DFT results

## Y4Lu6Te15 (R-3c)
HSE06 results
theoretical least direct gap: 2.01 eV
theoretical band gap with spin-orbit coupling: 1.46 eV

## Li15CuNi4(PO4)8 (P1)
r2SCAN+U results
theoretical least direct gap: 1.37 eV

## pyrochlore Hg2Sb2O7
HSE06 results
theoretical least direct gap: 1.74 eV

## Ba4KSiS4 (Pban)
HSE06 results
theoretical least direct gap: 1.64 eV
theoretical band gap with spin-orbit coupling: 1.18 eV

## Cd7B2F8S6 (P-4)
HSE06 results
theoretical least direct gap: 2.44 eV

## SnZn2HgLi2S6 (P-4)
HSE06 results
theoretical least direct gap: 2.63 eV
theoretical band gap with spin-orbit coupling: 2.60 eV

## Zn3IO6 (R3)
r2SCAN results
theoretical least direct gap: 2.28 eV

## SnIn2ZnAs4 (I-42m)
HSE06 results
theoretical least direct gap: 0.49 eV
theoretical band gap with spin-orbit coupling: 0.37 eV
density: 5.49 g/cm³
energy above competing phases: 6 meV/atom

## MoGa6In8SiF32 (C2/m)
HSE06 results
theoretical least direct gap: 2.12 eV

## LaBaH3O (P4/nmm)
HSE06 results
theoretical least direct gap: 2.53 eV
theoretical band gap with spin-orbit coupling: 2.32 eV

## Al2Cr4O9 (P-3c1)
HSE06 results
theoretical least direct gap: 4.78 eV
density: 4.87 g/cm³
energy above competing phases: 12 meV/atom

## B2AsP (P-4m2)
HSE06 results
theoretical least direct gap: 1.98 eV
theoretical band gap with spin-orbit coupling: 1.74 eV